{"formula": "N5Nb3Ta", "sg": "Cm, No. 8", "xc": "r²SCAN", "mean nearest-neighbour (NN) distance of tantalum for a coordination number of 6 [angstrom]": 2.140, "mean nearest-neighbour (NN) distance of niobium for a coordination number of 6 [angstrom]": 2.170}